Computed values

- Cu8Ni4In3Sn (I4mm): HSE06 formation energy -0.08 eV/atom
- Ag₂Au₆Mn (C2/m, No. 12): HSE06 formation energy -0.16 eV/atom
- Zr₃C (R-3m, No. 166): GGA-PBEsol formation energy -0.46 eV/atom
- TiSn3S8 (P2/m): PET-OMAD-S+D3(BJ) (machine-learned potential) (remark: doubtful: it relaxed to a cell whose proportions differ from the given one's by over 8%) formation energy -0.77 eV/atom
- MgBa₂F₆ (I4/mmm, No. 139): r²SCAN+SOC (remark: doubtful: it includes the strain energy of another functional's geometry) formation energy -4.07 eV/atom
- Cu₂Co (P-6m2, No. 187): r²SCAN+rVV10 (remark: doubtful: it includes the strain energy of another functional's geometry) formation energy 0.09 eV/atom
- Sn₂Cu₂Pd (P-6m2, No. 187): HSE06 (remark: doubtful: it includes the strain energy of another functional's geometry) formation energy -0.21 eV/atom
- Hf4ZrTiN4O6 (Cm): GGA-PBEsol formation energy -2.68 eV/atom